Calculated properties

Formula, Space group, Theory, Remark, Harmonic mean of the directional hole effective masses [m_0]
TaNO, C2/m, r2SCAN meta-GGA, doubtful, 1.144